Computed values

1. 4H-SiC, Al<sub>Si</sub>–P<sub>Si</sub> pair, 4H structure, charge state 0, defect point group C1: DFT-r2SCAN mean distance from P to 4 C neighbours (for the defect's P) 1.816 Å, net spin moment 0 μB